surface reaction CNH* → CN* + H* on aluminum-terminated D023-ZrAl3(110) / harmonic transition-state theory on r2SCAN+rVV10//rev-vdW-DF2 (remark: the same calculation in rev-vdW-DF2 missed its lab check on barriers) / log10 k_f(200 °C) in s⁻¹: 4.1 / log10 k_f(300 °C) in s⁻¹: 5.8 / log10 k_f(400 °C) in s⁻¹: 7.0 / 300 °C reverse rate constant per site at unit coverages, log10(k/s⁻¹): 0.0
substitutional tungsten (W_Ga) near the interface in an amorphous HfO2-on-InGaZnO4 stack, both layers amorphous, a-InGaZnO4 side of interface 1, d = 1.4 Å / TASK (remark: one site in one model; shallow levels aren't counted; includes a wider rearrangement of the stack) / stable defect charge from VBM to CBM of amorphous InGaZnO4: 3 e